{"formula": "P42/nmc tetragonal ZrO₂, Mg on 9.38% of cation sites, compensating O vacancies on 4.69% of O sites", "case": "stress-free, one quasi-random Zr29Mg3O61 cell", "xc": "DFT (LDA)", "remark": "the same calculation in r2SCAN+rVV10 missed its lab check", "direction-averaged clamped-strain static permittivity": 33.1, "lowest principal static dielectric constant at constant strain": 22.9, "intermediate principal low-frequency dielectric constant at constant strain, ionic plus electronic": 36.4, "largest principal static relative permittivity ε^S": 40.0}
{"formula": "tetragonal (P42/nmc) ZrO2 with Gd on 3.12% of the cation sites, Ga on 3.12% of the cation sites and compensating vacancies on 1.56% of the O sites", "case": "stress-free, one quasi-random Zr30GdGaO63 cell", "xc": "r2SCAN+rVV10", "remark": "this method missed its lab check", "direction-averaged clamped-strain static permittivity": 41.1, "lowest principal static dielectric constant at constant strain": 19.8, "intermediate principal low-frequency dielectric constant at constant strain, ionic plus electronic": 50.2, "largest principal static relative permittivity ε^S": 53.2}
{"formula": "ZrO₂ in the tetragonal P42/nmc phase with 6.25% gadolinium and 6.25% tantalum substitution on the cation sublattice", "case": "stress-free, one quasi-random Zr28Gd2Ta2O64 cell", "xc": "DFT-HSE06", "remark": "the same calculation in r2SCAN+rVV10 missed its lab check", "direction-averaged clamped-strain static permittivity": 63.6, "lowest principal static dielectric constant at constant strain": 20.5, "intermediate principal low-frequency dielectric constant at constant strain, ionic plus electronic": 65.5, "largest principal static relative permittivity ε^S": 104.9}
{"formula": "polar Pca2₁ ZrO₂ containing Mg on 3.12% of cation sites together with compensating O-site vacancies on 1.56% of O sites", "case": "(001) film at -1% biaxial strain, one quasi-random Zr31MgO63 cell", "xc": "DFT-r2SCAN", "remark": "not checked against measurements", "direction-averaged clamped-strain static permittivity": 24.8, "low-frequency dielectric constant along the growth direction at constant strain": 27.7, "average high-frequency dielectric constant ε∞": 4.96, "static dielectric tensor component ε11 at fixed strain, with 1 along the long axis a": 20.9, "ε22^S (static)": 25.7, "εc at fixed strain (static, polar axis)": 27.7}